First-principles data

Calculations on TlPb2CmTe4 (I4/mmm) (compare: mixture) with LDA against the same mixture yield an energy in LDA above the mixture of its competing phases of 37 meV per atom.

With LDA against the same mixture, we obtain for Na2ZnCo2O5 (C2/m, No. 12) (compare: mixture) an energy in LDA above the mixture of its competing phases of 37 meV per atom.

With LDA against the same mixture, we obtain for Mg5PbBi2 (P-3m1, No. 164) (compare: mixture) an energy in LDA above the mixture of its competing phases of 19 meV per atom.

Calculations on VWC2 (P63/mmc, No. 194) (compare: mixture) with LDA against the same mixture yield an energy in LDA above the mixture of its competing phases of 30 meV per atom.

With LDA against the same mixture, we obtain for V2Ni3Si (R-3m) (compare: mixture) an energy in LDA above the mixture of its competing phases of 59 meV per atom.

With LDA against the same mixture, we obtain for GdMgPd2 (Fm-3m, No. 225) (compare: mixture) an energy in LDA above the mixture of its competing phases of 50 meV per atom.

Calculations on KMoO3 (Pm-3m, No. 221) (compare: mixture) with LDA against the same mixture yield an energy in LDA above the mixture of its competing phases of -99 meV per atom.

With LDA against the same mixture, we obtain for Co2O2(SO4)·2H2O (I-4, No. 82) (compare: mixture) an energy in LDA above the mixture of its competing phases of 9 meV per atom.

Calculations on KNi4Sb2 (R-3m) (compare: mixture) with LDA against the same mixture yield an energy in LDA above the mixture of its competing phases of -30 meV per atom.

Calculations on Sn9Si16O30S20 (C2) (compare: mixture) with LDA against the same mixture yield an energy in LDA above the mixture of its competing phases of 38 meV per atom.

Calculations on cubic Laves phase YCo2 (Fd-3m) (compare: mixture) with LDA against the same mixture yield an energy in LDA above the mixture of its competing phases of -52 meV per atom.

With LDA against the same mixture, we obtain for K8Li8Cd3S11 (I-4m2, No. 119) (compare: mixture) an energy in LDA above the mixture of its competing phases of 36 meV per atom.

With LDA against the same mixture, we obtain for Na6Si2O6(O2) (P1) (compare: mixture) an energy in LDA above the mixture of its competing phases of 73 meV per atom.

With LDA against the same mixture, we obtain for Sr2RuN2 (I4/mmm) (compare: mixture) an energy in LDA above the mixture of its competing phases of 81 meV per atom.

With LDA against the same mixture, we obtain for Ba2LaAl2NbO9 (P-3m1, No. 164) (compare: mixture) an energy in LDA above the mixture of its competing phases of 9 meV per atom.

With LDA against the same mixture, we obtain for NiZnGe (F-43m) (compare: mixture) an energy in LDA above the mixture of its competing phases of 63 meV per atom.

Calculations on LiLu5Ti2O12 (P21/c, No. 14) (compare: mixture) with LDA against the same mixture yield an energy in LDA above the mixture of its competing phases of 31 meV per atom.

With LDA against the same mixture, we obtain for Na3ThCl7 (P63mc) (compare: mixture) an energy in LDA above the mixture of its competing phases of 42 meV per atom.

With LDA against the same mixture, we obtain for WNiP (P-62m, No. 189) (compare: mixture) an energy in LDA above the mixture of its competing phases of -11 meV per atom.